| formula | space group | system | theory | remark | result |
|---|---|---|---|---|---|
| PdRu₃Zr₈ | P4/mmm, no. 123 | - | r²SCAN | without LO-TO splitting | highest phonon wavenumber at q = 0 (without LO–TO splitting) 242 1/cm |
| CsKMoOF5 | Imm2 | - | HSE | - | longest Cs bond length in the first coordination shell 3.351 Å |
| 3R-CuScO₂ | - | ε_biax = +4.5% in the (0001) plane | r2SCAN-L | - | electron effective mass m* 0.77 m₀ |
| BiGaS₄ | Cmmm, no. 65 | - | LDA (VWN) | - | D(E) averaged from about 0.2 eV below to about 0.2 eV above EF 0.714 states/eV per atom |
| PdNbTa | P4/nmm, no. 129 | ε_biax = -3% in the (001) plane | r²SCAN | - | lattice parameter a 3.192 Å; unit-cell edge length c 9.730 Å; mass density 12.74 g cm⁻³; mean NN distance 2.719 Å; min. Nb–1NN distance 2.786 Å; longest Nb bond length in the first coordination shell 3.378 Å |
| RuTa | P4/nmm, no. 129 | - | GGA-PBEsol | - | D(E) averaged from about 0.2 eV below to about 0.2 eV above EF 0.897 states/eV per atom; average electron speed at the Fermi level 3.131 10⁵ m/s |
| Nb3Al2 | P4/mbm | at 10 GPa | MS-PBEl | - | D(E) averaged from about 0.2 eV below to about 0.2 eV above EF 0.373 states/eV per atom |
| C8H18N2S4 | C2/m | - | HSE06+D3(BJ) | doubtful: it includes the strain energy of another functional's geometry | ΔEf -0.16 eV/atom |
| Cu2SnSiP4 | Ama2 | - | r²SCAN | - | ΔEf -0.10 eV/atom |
| Zn₇MgTe₈ | I-42m, no. 121 | - | PET-OMat-S+D3(BJ) (machine-learned potential) | - | ΔEf -0.43 eV/atom |
| Mn₂TaB | Cmcm, no. 63 | - | PBEsol+DMFT | - | largest persistent d-electron local moment in the paramagnet 0.343 Bohr magnetons; maximum instantaneous local moment of a d shell 1.943 Bohr magnetons; quasiparticle mass renormalization 1.413 |
| ZrSrSbPO₈ | Cm, no. 8 | - | SevenNet-0 (machine-learned potential) | - | lowest Γ-point phonon frequency excluding acoustic modes (imaginary reported as negative) -32.78 1/cm |
| Pb₃Ge₂SSe₄ | R3m, no. 160 | - | GGA-PBEsol | - | cell volume per atom 25.0 Å³/atom |
| Pt₂Nb₂Se₅Te₃ | P3m1, no. 156 | - | r2SCAN+D3(BJ) | doubtful: it includes the strain energy of another functional's geometry | ΔEf -0.58 eV/atom |
| V6C3B | R3 | - | GGA-PBEsol | - | ΔEf -0.50 eV/atom |
| GaCu₂AsSe₄ | I-4, no. 82 | - | HSE | - | computed bandgap 1.20 eV |